First-principles data

When Mg3Pd4Ga (space group I4/mmm) is calculated with r²SCAN, the interband ε2 at 3 eV is 6.3 and the interband ε2 at 5 eV is 5.5.